DFT results

Formula	Symmetry	Case	Method	Remark	Result
SiC	P63mc	Ge on Si's site at the Si core of the basal 90° Shockley partial, 4H polytype, Burgers vector 1/3⟨1-100⟩, line along ⟨11-20⟩, glide plane (0001), core structure: glide set, with the double-period reconstruction, one defect per 12.3 Å of line	HSE06 on r2SCAN geometries	the same calculation in r2SCAN missed its lab check in Si	defect–dislocation binding energy for q = 0, positive for attraction 0.26 eV
Si	Fd-3m	interstitial F at the perfect 60° dislocation, Burgers vector 1/2⟨110⟩, line along ⟨110⟩, glide plane (111), core structure: glide set, with a 5/7 ring and its core atoms paired along the line, one defect per 15.4 Å of line	HSE06 on r2SCAN geometries	the same calculation in r2SCAN missed its lab check	defect–dislocation binding energy for q = +1, positive for attraction 1.17 eV; defect–dislocation binding energy for q = -1, positive for attraction 1.32 eV
GaAs	F-43m	Te on As's site at the perfect screw dislocation, Burgers vector 1/2⟨110⟩, line along ⟨110⟩, core structure: glide set, reconstructed with a double period, one defect per 16.0 Å of line	dielectric-dependent r2SCAN hybrid on r2SCAN geometries	the same calculation in r2SCAN missed its lab check in Si	defect–dislocation binding energy for q = +1, positive for attraction 0.36 eV
indium phosphide (InP)	F-43m, #216	Ga substituting for In at the P core of a 90° Shockley partial, Burgers vector 1/6⟨112⟩, line along ⟨110⟩, glide plane (111), core structure: glide set, with the double-period reconstruction, one defect per 16.7 Å of line	HSE06 on r2SCAN geometries	the same calculation in r2SCAN missed its lab check in Si	dislocation binding energy for a Fermi level 0.55 eV above the valence band maximum, positive if attractive 0.19 eV; dislocation binding energy for a Fermi level 1.35 eV above the valence band maximum, positive if attractive 0.19 eV